formula	space group	functional	result
FePd<sub>2</sub>Cu	P4/mmm	DFT-r2SCAN	max. atomic moment 3.49 μB; net magnetization 0.00 T; absolute value of the spin polarization at E<sub>F</sub> 0.00 %; FM stabilisation energy against the most favourable competing order -63 meV per magnetic atom
La<sub>2</sub>ZnNiS<sub>6</sub>	P2<sub>1</sub>/c	r²SCAN+rVV10	max. atomic moment 1.36 μB; net magnetization 0.00 T; FM stabilisation energy against the most favourable competing order -66.8 meV per magnetic atom